At the r²SCAN level, a neutral missing O atom in pyrochlore lutetium pyrogermanate [#227] shows a net moment change per monovacancy (ΔM_vac) of 0.00 μ_B. At the r²SCAN level, a neutral missing Mn atom in orthorhombic La3MnSi5 [#74] shows a net moment change per monovacancy (ΔM_vac) of 4.25 μ_B. At the r²SCAN level, a neutral O vacancy in Li2ZrTeO6 [R3] shows a net moment change per monovacancy (ΔM_vac) of 0.00 μ_B. According to r²SCAN, a neutral missing N atom in orthorhombic Zr4GeN2 [#63] has a net moment change per monovacancy (ΔM_vac) of 0.00 μ_B. At the r²SCAN level, a neutral missing S atom in triclinic NaSr3SiS3 [#2] shows a net moment change per monovacancy (ΔM_vac) of 0.00 μ_B. At the r²SCAN level, a neutral missing O atom in rhombohedral BaZn2(AsO4)2 [#148] shows a net moment change per monovacancy (ΔM_vac) of 0.00 μ_B. According to r²SCAN+U, a neutral missing O atom in trigonal Al2WO6 [#150] has a net moment change per monovacancy (ΔM_vac) of 2 μ_B. According to r²SCAN, a neutral missing N atom in monoclinic Zr5MoN6 [#12] has a net moment change per monovacancy (ΔM_vac) of 0.00 μ_B.